DFT-r2SCAN predicts that rhombohedral KNbO3 (R3m) (+2.4% biaxial strain in the (11-20) plane, other dimensions held) has an elastic strain energy of 11.36 meV/atom and an average in-plane stress (σxx + σyy)/2 (tensile > 0) of 5.762 GPa.

rVV10 predicts that HfZr2Se3Te3 (P3m1, #156) (at 4.5 GPa) has a DOS within ~0.2 eV of EF of 0.291 states/eV per atom.

HISS gives Cd5S4Te (I-4m2, #119) an average volume per atom of 26.8 Å^3/atom.

DFT-PBEsol predicts that ScInS3 (R3c) (on the lattice of ScBiS3) has a static dielectric constant κ of 29.1.

rSCAN gives Zr3O (R-3c) (on the lattice of Zr3N) a DOS within ~0.2 eV of EF of 0.382 states/eV per atom.

DFT-PBEsol gives CaLaNiCu (Amm2, #38) (-4.5% uniaxial strain along [001]) a minimum optical phonon frequency ω_min at the Γ point (imaginary modes negative) of 82.83 1/cm.

DFT-r2SCAN gives FeCo3Pd2 (P2/m, #10) a minimum optical phonon frequency ω_min at the Γ point (imaginary modes negative) of 75.94 1/cm.

DFT-HSE06 gives InGa3N3Sb (P3m1, #156) a formation energy per atom of -0.06 eV/atom.

DFT-PBEsol gives HgZn2CdSSe3 (Cm) (+1.5% biaxial strain in the (001) plane, other dimensions held) a theoretical energy gap of 0.27 eV.

DFT-HSE06 predicts that MgGe2 (R-3m, #166) has a DOS within ~0.4 eV of EF of 0.222 states/eV per atom.

SCAN+rVV10 gives Na2ZnSiS2Se2 (Fmm2, #42) (-1.2% biaxial strain in the (010) plane) an elastic strain energy of 2.225 meV/atom and an average in-plane stress (σxx + σyy)/2 (tensile > 0) of -1.233 GPa.

DFT (LDA) gives ScAs3Te6 (R3m, #160) (remark: without LO-TO splitting) a highest optical phonon frequency at Γ of 256 1/cm.